MgO$_{2}$Zn (Pmc2$_{1}$, #26), $\mathrm{Si_{Mg}}$ defect, ordered alloy | DD-RSH-CAM (remark: this charge state isn't settled) | distance from the Si atom to its nearest neighbour, O (charge +2) 1.64 Å | displacement of the Si atom from the lattice site (charge +2) 0.02 Å